Computed values

According to DFT (r2SCAN), NiCu3Te4 [P-43m] (fixed Cu3ZnTe4 cell) has a mean distance to the nearest neighbour of 2.530 Å and a mean distance from the Ni site to its 10 nearest neighbours of 2.760 Å.
At the hybrid DFT (HSE06) level, B-Ta2O5 [C2/c] (ε = +2.25% along [100], all other strain components zero) shows a mean distance to the nearest neighbour of 1.899 Å, a shortest distance from Ta to its first shell of neighbours of 1.841 Å and a longest distance from Ta to its first shell of neighbours of 2.170 Å.
At the DFT (PBEsol) level, Ru2Ir9Co [P4/mmm] (+2.4% biaxial strain in the (001) plane, other dimensions held) shows a mean distance to the nearest neighbour of 2.701 Å, a shortest distance from Co to its first shell of neighbours of 2.701 Å and a longest distance from Co to its first shell of neighbours of 2.748 Å.
At the DFT (PBEsol) level, ZnHgMg2Se4 [R3m] (fixed Mg2HgZnS4 cell) shows a mean distance to the nearest neighbour of 2.417 Å and a mean distance from the Se site to its 4 nearest neighbours of 2.444 Å.
At the DFT (r2SCAN) level, AlZr3O [Cmcm] (+1.5% biaxial strain in (001), no Poisson relaxation) shows a mean distance to the nearest neighbour of 2.425 Å, a shortest distance from Al to its first shell of neighbours of 2.854 Å and a longest distance from Al to its first shell of neighbours of 2.945 Å.
According to DFT (PBEsol), Ti2ScN [P63/mmc] (on the lattice of Zr2ScN) has a mean distance to the nearest neighbour of 2.422 Å and a mean distance from the Ti site to its 3 nearest neighbours of 2.149 Å.
According to DFT (r2SCAN), In2HgPt3 [P4/mmm] (+4.5% biaxial strain in (001), no Poisson relaxation) has a mean distance to the nearest neighbour of 2.896 Å, a shortest distance from Pt to its first shell of neighbours of 2.838 Å and a longest distance from Pt to its first shell of neighbours of 3.200 Å.
At the DFT (r2SCAN) level, Tl2PtF6 [P-3m1] (ε = +3% along [1-100], all other strain components zero) shows a mean distance to the nearest neighbour of 2.176 Å, a shortest distance from Tl to its first shell of neighbours of 2.928 Å and a longest distance from Tl to its first shell of neighbours of 3.090 Å.
At the DFT (r2SCAN) level, ScAg5 [C2/m] (+2% biaxial strain in the (010) plane, other dimensions held) shows a mean distance to the nearest neighbour of 2.930 Å, a shortest distance from Ag to its first shell of neighbours of 2.918 Å and a longest distance from Ag to its first shell of neighbours of 3.091 Å.
At the r2SCAN+D3(BJ) level, cinnabar-type HgSe (remark: doubtful: two programs disagree under rev-vdW-DF2) shows a mean distance to the nearest neighbour of 2.527 Å, a shortest distance from Se to its first shell of neighbours of 2.527 Å and a longest distance from Se to its first shell of neighbours of 2.527 Å.
According to r2SCAN+D3(BJ), C4H9PO4S [Pc] (ε = +3% along [001], all other strain components zero) has a mean distance to the nearest neighbour of 1.246 Å, a shortest distance from S to its first shell of neighbours of 1.799 Å and a longest distance from S to its first shell of neighbours of 1.804 Å.
According to DFT (r2SCAN), Mo5W4Nb [P4/mmm] (ε = +2% along [001], all other strain components zero) has a mean distance to the nearest neighbour of 2.757 Å, a shortest distance from W to its first shell of neighbours of 2.746 Å and a longest distance from W to its first shell of neighbours of 2.769 Å.
At the DFT (r2SCAN) level, brannerite-type ZnV2O6 [C2/m] (+2% uniaxial strain along [001], other dimensions held) shows a mean distance to the nearest neighbour of 1.752 Å, a shortest distance from O to its first shell of neighbours of 1.674 Å and a longest distance from O to its first shell of neighbours of 1.847 Å.
At the DFT (r2SCAN) level, ZnIn4P4Se [R3m] (on the lattice of ZnIn4P4S) shows a mean distance to the nearest neighbour of 2.478 Å and a mean distance from the Se site to its 4 nearest neighbours of 2.547 Å.
At the hybrid DFT (HSE06) level, KClF6 [R-3m] (+1.6% biaxial strain in (11-20), no Poisson relaxation) shows a mean distance to the nearest neighbour of 1.938 Å, a shortest distance from K to its first shell of neighbours of 3.103 Å and a longest distance from K to its first shell of neighbours of 3.139 Å.
At the DFT (r2SCAN) level, AlIr3 [I4/mcm] (+2% biaxial strain in (001), no Poisson relaxation) shows a mean distance to the nearest neighbour of 2.563 Å, a shortest distance from Ir to its first shell of neighbours of 2.526 Å and a longest distance from Ir to its first shell of neighbours of 3.083 Å.
According to DFT (PBEsol), RhCoCuF6 [P312] (120° spin spiral) has a mean distance to the nearest neighbour of 2.034 Å.
At the DFT (PBEsol) level, FeCo [Pnma] (on the lattice of TiCo) shows a mean distance to the nearest neighbour of 2.368 Å and a mean distance from the Fe site to its 11 nearest neighbours of 2.629 Å.
According to DFT (r2SCAN), Ti2V4Pd3 [Fmm2] (+4.5% shear strain between [010] and [001]) has a mean distance to the nearest neighbour of 2.551 Å, a shortest distance from V to its first shell of neighbours of 2.462 Å and a longest distance from V to its first shell of neighbours of 3.123 Å.
According to DFT (r2SCAN), VTiGe [I4/mmm] (applied [100]–[001] shear of +2.25%) has a mean distance to the nearest neighbour of 2.575 Å, a shortest distance from Ge to its first shell of neighbours of 2.586 Å and a longest distance from Ge to its first shell of neighbours of 2.636 Å.
According to DFT (r2SCAN), Ti3Ni2Ga3 [P-62m] (on the lattice of Ti3Ru2Ga3) has a mean distance to the nearest neighbour of 2.612 Å and a mean distance from the Ni site to its 11 nearest neighbours of 2.687 Å.
According to DFT (r2SCAN), CuMnZr2 [Immm] (+3% biaxial strain in (001), no Poisson relaxation) has a mean distance to the nearest neighbour of 2.808 Å, a shortest distance from Cu to its first shell of neighbours of 2.821 Å and a longest distance from Cu to its first shell of neighbours of 3.320 Å.
At the rev-vdW-DF2 level, SnCdSSe [Pm] (on the lattice of SnGeSSe) shows a mean distance to the nearest neighbour of 2.675 Å and a mean distance from the Cd site to its 3 nearest neighbours of 2.678 Å.
At the DFT (PBEsol) level, MnPt [P4/mmm] (+3% biaxial strain in (100), no Poisson relaxation) shows a mean distance to the nearest neighbour of 2.739 Å, a shortest distance from Mn to its first shell of neighbours of 2.739 Å and a longest distance from Mn to its first shell of neighbours of 2.824 Å.
According to r2SCAN+D3(BJ), Al3Se2S [P3m1] (fixed Ga3Se2S cell) has a mean distance to the nearest neighbour of 2.399 Å and a mean distance from the Al site to its 4 nearest neighbours of 2.440 Å.
According to DFT (r2SCAN), CoNb2 [P-3m1] (fixed Nb2Ru cell) has a mean distance to the nearest neighbour of 2.718 Å and a mean distance from the Co site to its 8 nearest neighbours of 2.764 Å.
According to DFT (r2SCAN), InPd7 [I4/mmm] (ε = -4.5% along [001], all other strain components zero) has a mean distance to the nearest neighbour of 2.726 Å, a shortest distance from In to its first shell of neighbours of 2.751 Å and a longest distance from In to its first shell of neighbours of 2.794 Å.
According to DFT (r2SCAN), Ga4AlSb5 [Cm] (+1.5% uniaxial strain along [0001], other dimensions held) has a mean distance to the nearest neighbour of 2.670 Å, a shortest distance from Ga to its first shell of neighbours of 2.668 Å and a longest distance from Ga to its first shell of neighbours of 2.686 Å.
At the DFT (r2SCAN) level, CoW4Nb5 [P4/mmm] (+3% biaxial strain in (100), no Poisson relaxation) (remark: not the ground state; doubtful) shows a mean distance to the nearest neighbour of 2.815 Å, a shortest distance from W to its first shell of neighbours of 2.811 Å and a longest distance from W to its first shell of neighbours of 3.353 Å.
According to hybrid DFT (HSE06), Be2KF5 [C2] (ε = +1% along [001], all other strain components zero) has a mean distance to the nearest neighbour of 1.676 Å, a shortest distance from F to its first shell of neighbours of 1.492 Å and a longest distance from F to its first shell of neighbours of 1.573 Å.
According to DFT (PBEsol), CeSeF [P4/nmm] (fixed CeSF cell) has a mean distance to the nearest neighbour of 2.615 Å and a mean distance from the Se site to its 13 nearest neighbours of 3.119 Å.
According to r2SCAN+D3(BJ), C6H2B2Br2Se4 [P-1] (fixed C6H2B2Cl2Se4 cell) has a mean distance to the nearest neighbour of 1.565 Å and a mean distance from the Br site to its first shell of neighbours of 1.894 Å.